- SnRaH6 (R-3): DFT (PBEsol) Debye temperature from elastic constants 245.7 K
- Sn2Cu3Pd3 (Pmmm): DFT (PBEsol) Debye temperature from elastic constants 263.0 K
- TaW3Ni2 (Cmmm): r2SCAN meta-GGA Debye temperature from elastic constants 342.6 K
- Na2CdPbO4 (P2/m): DFT (PBEsol) Debye temperature from elastic constants 366.0 K
- YbI2 (Pnnm): HSE06 hybrid DFT Debye temperature from elastic constants 124.8 K
- La2AsTe (Cmme): r2SCAN meta-GGA Debye temperature from elastic constants 247.0 K
- Ag5Pd5Sn2 (Pmm2), Pmm2 order with 58% unlike pairs: MACE-MPA-0 (machine-learned potential) Debye temperature from elastic constants 222.4 K
- Ag4Ni (Immm), in the AuAg4 lattice: DFT (PBEsol) Debye temperature from elastic constants 206.6 K
- VFeCoNi (Pmmm): DFT (PBEsol) (remark: doubtful) Debye temperature from elastic constants 588.0 K
- SnBePSb (Cc): r2SCAN meta-GGA Debye temperature from elastic constants 341.4 K
- MoV11 (Immm): DFT (PBEsol) Debye temperature from elastic constants 365.2 K
- TaLiTe2 (P63/mmc): DFT (PBEsol) Debye temperature from elastic constants 247.4 K
- Zr2HfC2 (Immm): HSE06 hybrid DFT Debye temperature from elastic constants 509.3 K
- In3AlAs2Sb2 (Pmm2): DFT (PBEsol) Debye temperature from elastic constants 231.4 K
- TaWIrRh5 (Amm2): DFT (PBEsol) Debye temperature from elastic constants 447.2 K
- In5PAs4 (Imm2): DFT (PBEsol) Debye temperature from elastic constants 247.2 K
- Ga3Nb2Ti (Cmmm), in the TiV2Ga3 lattice: DFT (PBEsol) Debye temperature from elastic constants 414.0 K
- ReTa2 (I4/mmm): r2SCAN meta-GGA Debye temperature from elastic constants 355.4 K
- Bi2Ir (C2/m): DFT (PBEsol) Debye temperature from elastic constants 125.4 K
- Sn2Li2Se3 (C2/m): r2SCAN meta-GGA Debye temperature from elastic constants 215.8 K
- MnTi (P4/nmm): BEEF-vdW (remark: doubtful: it relaxed to a cell whose proportions differ from the given one's by over 8%) Debye temperature from elastic constants 400.9 K
- AgPtF6 (P-31c): SevenNet-l3i5 (machine-learned potential) Debye temperature from elastic constants 164.5 K
- RaO (P63mc): PET-MAD-S 1.6 (machine-learned potential) Debye temperature from elastic constants 75.46 K
- CuNiCoTi (Pmmm): HSEsol Debye temperature from elastic constants 508.5 K
- CdNa2STe (P3m1): BEEF-vdW Debye temperature from elastic constants 201.4 K
- LuAg2 (P6/mmm): HSE06 hybrid DFT Debye temperature from elastic constants 173.3 K
- Cd3MgSr2 (Cm), in the Sr2MgAl3 lattice: r2SCAN meta-GGA Debye temperature from elastic constants 182.5 K
- PdZr (P4/nmm): HSE06 hybrid DFT Debye temperature from elastic constants 309.5 K
- PbCu2SeS2 (Cc), in the Cu2GeSeS2 lattice: r2SCAN meta-GGA Debye temperature from elastic constants 182.0 K
- MoAl (C2/m): DFT (PBEsol) Debye temperature from elastic constants 451.1 K
- GaNb3N (Cmcm): HSE06 hybrid DFT Debye temperature from elastic constants 477.4 K
- InB3AsPSb2 (I212121): MACE-MPA-0 (machine-learned potential) Debye temperature from elastic constants 315.6 K